Calculated properties

Formula  Space group  Case  Method  Energy of formation [eV/atom]
CsBiO3  C2/m  no spin  r2SCAN+rVV10  -1.2
K4Mg3AlTe4SCl3  P1  -  r²SCAN  -1.5
V3Se4  P63/m  -  PBEsol  -0.8
HfZr4N6  Cmcm  -  r²SCAN  -1.8
Sc4InGa  P-6m2  -  r²SCAN  -0.5
YSeS  P2_1/c  -  r²SCAN  -1.9
LaCo3Ni2  P6/mmm  -  r²SCAN  0.0
MgPdTe2  P4/mmm  -  r2SCAN+rVV10  -0.6
Li2Sr2AgAsTe2  P6_3/mmc  -  r2SCAN+rVV10  -1.3
Tl2BiO(BO3)  P-1  -  r²SCAN  -1.5
Cu2ZnO4  Fd-3m  -  r²SCAN  -0.9
CsAuC8  Pmmm  -  r2SCAN+rVV10  0.0
Ru3IrZnGa3  R-3m  -  r²SCAN  -0.3
Pd4PtZnI  P4/mmm  -  r²SCAN  -0.2
ordered CsSn0.25Ge0.25Si0.5  C2/c  -  r2SCAN+rVV10  -0.3
LaY2Al3O9  Pnma  -  r²SCAN  -3.6